DFT results

DFT (PBEsol) predicts that YSc2In3N6 (P3m1) has an E_form of -0.92 eV per atom.

DFT (r2SCAN) gives tetragonal BiPb2NbO6 (P4/mmm) an E_form of -1.62 eV per atom.

DFT (PBE) predicts that HfZr2N3 (P-3m1) has an E_form of -1.74 eV per atom.

SevenNet-l3i5 (machine-learned potential) predicts that rhombohedral ZnSnO3 (R32) (R3 starting geometry) has an E_form of -1.50 eV per atom.

vdW-DF-cx gives rhombohedral HPTe3 (R-3) an E_form of 0.30 eV per atom.

DFT (r2SCAN) predicts that orthorhombic Ba3HfZr2O9 (Cmmm) has an E_form of -3.69 eV per atom.

PBE+U gives triclinic NiZn2V6O18 (P-1) an E_form of -2.16 eV per atom.

PBE+U gives Mg4Ni6O13 (Fmm2) an E_form of -1.48 eV per atom.

vdW-DF2 gives monoclinic TiTa3O8 (P2/m) (remark: doubtful: it includes the strain energy of another functional's geometry) an E_form of -3.12 eV per atom.

DFT (PBE) gives hexagonal Ni6MoSi6 (P6/mmm) an E_form of -0.47 eV per atom.

DFT (PBE) predicts that MgCoO2 (P3m1) (remark: not the ground state) has an E_form of -1.65 eV per atom.

DFT (PBE) gives hexagonal TaNb2CN2 (P-6m2) (remark: doubtful: it includes the strain energy of another functional's geometry) an E_form of -0.87 eV per atom.